DFT results

[DD-RSH-CAM] MgIn2O4 (Imma): calculated largest gap near EF = 4.298 eV, calculated electronic gap between occupied and empty levels = 4.298 eV
[DFT-PBEsol] Ge4SeTe2S (Cm): atomic volume = 23.9 Å³/atom
[DFT-PBEsol] Cd3In2GeO8 (P1): lattice parameter a = 3.375 angstrom, unit cell dimension b = 6.222 angstrom, c-axis length = 9.204 angstrom
[DFT-r2SCAN] MgSnFeF6 (C2): highest spin magnetic moment among all atomic sites = 3.517 Bohr magnetons
[DFT-HSE06] YRhZn (P-62m): calculated band gap = 0.00 eV
[r2SCAN+D3(BJ)] Hf5SSe8Te (Cm): atomic volume = 25.7 Å³/atom
[DFT-PBEsol] Sr4PSbI2 (P2/m), substitutional Ge impurity at the Sb site, 1 out of 4: net spin magnetic moment per cell = 1 Bohr magnetons, highest spin magnetic moment among all atomic sites = 0.398 Bohr magnetons
[DFT-r2SCAN] Mo2PtC (P-3m1), B substituting for C, 1 in 9: substitution energy E_sub = -0.13 eV
[r2SCAN+SOC] Mg4ZrAg5(110) slab (P4/mmm), film 6.8 angstroms in thickness (remark: doubtful): D(E) averaged from about 0.2 eV below to about 0.2 eV above EF = 0.480 states/eV per atom
[DFT-PBEsol] Ag2GaAl6 (C2/m): D(E) averaged from about 0.4 eV below to about 0.4 eV above EF = 0.411 states/eV per atom
[DFT-r2SCAN] Hf3Ti2C5 (Immm): D(E) averaged from about 0.2 eV below to about 0.2 eV above EF = 0.125 states/eV per atom
[DFT-r2SCAN] NaFeO6I(11-20) slab (P312), film 7.5 angstroms in thickness: γ_surf = 0.96 J/m^2